Calculated properties

crystal & space group & case & method & mixing energy [meV/atom] & interaction parameter [eV per shared site] & net spin moment [μB/atom] & volume above Vegard's law [%] \\
\hline
Ge0.5Ir0.5O2 & P42/mnm & random alloy & r2SCAN meta-GGA & 43.2 & 0.519 & 0.06 & 0.8 \\